DFT results

Formula	Symmetry	Functional	Calculated band gap [eV]
tetragonal Ge₉Si	I4̄m2	r2SCAN meta-GGA	0.58